Calculated properties

| Compound | System | Theory | Remark | Result |
|---|---|---|---|---|
| clean β-Si3N4(10-10) surface | surface N atom (bonded to 3 Si, and to Hf of the adsorbate; 0.3 Å above the adsorbate-free surface's top heavy atom) beside intact adsorbed Hf(NMe2)4, adsorption density 0.76 nm⁻² | r2SCAN on r2SCAN+rVV10 geometries | at best metastable, as a reacted form is lower; a bond of the surface opens | Bader charge of N (ground state) -2.28 e; Bader charge of N (with the core hole, counting its charge) -1.71 e |
| a-SiO2 with 4.1 surface OH sites per nm² | band of the bend of OH bonded to Si (mixed with the Si-O stretch of OH bonded to Si; motion of the slab's own bonds; the 3rd highest in wavenumber of 3 such; 2 modes per cell) at the reacting site before the step O-H* + SiMe3(OMe) → O-SiMe2(OMe)* + CH4, 1.5 nm² surface cell | DFT (PBEsol) | such values missed their lab check in r2SCAN+rVV10; one small patch, and a learned potential made the glass | harmonic wavenumber (intensity-weighted mean) 844 cm-1 |